With HSE06 on r²SCAN geometries, we obtain for an O atom (bonded to 1 In, 1 Ga and 1 Zn; 2.85 Å from the defect) at an O vacancy holding one H (charge +1; as H on metal; the missing O was bonded to 2 In and 2 Zn; nearest metals Zn at 1.8 Å, Zn at 1.8 Å, In at 2.6 Å, In at 2.7 Å and Ga at 2.8 Å) in amorphous InGaZnO₄ quenched at 270 K/ps (remark: such values missed their lab check; a learned potential made the glass; the sign means little, as η is near 1) a C_Q(¹⁷O) of -5.80 MHz.